Simulation summary

ScMgTi2N (No. 123); DFT-r2SCAN; scandium 3d occupation number per atom: 2.0; centroid of the occupied Sc 3d PDOS (EF = 0): -1.71 eV; titanium 3d occupation number per atom: 2.9; centroid of the occupied Ti 3d PDOS (EF = 0): -1.58 eV; nitrogen 2p occupation number per atom: 4.2; centroid of the occupied N 2p PDOS (EF = 0): -4.94 eV
NiAu2Sb6 (P-31m); r2SCAN+rVV10; antimony 5p occupation number per atom: 3.3; centroid of the occupied Sb 5p PDOS (EF = 0): -3.48 eV
MgTiRhIn (No. 99); DFT-r2SCAN; indium 5p occupation number per atom: 2.7; centroid of the occupied In 5p PDOS (EF = 0): -3.23 eV
Y2Co2Zn (Immm); DFT-r2SCAN; yttrium 4d occupation number per atom: 2.3; centroid of the occupied Y 4d PDOS (EF = 0): -1.99 eV; cobalt 3d occupation number per atom: 7.9; centroid of the occupied Co 3d PDOS (EF = 0): -2.02 eV; zinc 3d occupation number per atom: 9.9; centroid of the occupied Zn 3d PDOS (EF = 0): -7.30 eV
CsRb2VSe4 (No. 121); r2SCAN+rVV10; cesium 5p occupation number per atom: 6.0; cesium 5p band centre (filled states only, valence band top at zero): -7.95 eV; rubidium 4p occupation number per atom: 6.0; rubidium 4p band centre (filled states only, valence band top at zero): -10.54 eV; vanadium 3d occupation number per atom: 3.7; vanadium 3d band centre (filled states only, valence band top at zero): -1.82 eV
Tl (No. 229); DFT-r2SCAN; thallium 6s occupation number per atom: 1.6; centroid of the occupied Tl 6s PDOS (EF = 0): -5.73 eV; thallium 6p occupation number per atom: 1.5; centroid of the occupied Tl 6p PDOS (EF = 0): -3.19 eV
Ca2Ir5SnSi2 (No. 127); DFT-r2SCAN; silicon 3p occupation number per atom: 2.8; centroid of the occupied Si 3p PDOS (EF = 0): -4.85 eV
C12H14CoN4O4S2 (No. 2); r2SCAN+rVV10; cobalt 3d occupation number per atom: 7.2; cobalt 3d band centre (filled states only, valence band top at zero): -1.99 eV; carbon 2p occupation number per atom: 2.5; carbon 2p band centre (filled states only, valence band top at zero): -5.69 eV; oxygen 2p occupation number per atom: 4.8; oxygen 2p band centre (filled states only, valence band top at zero): -5.07 eV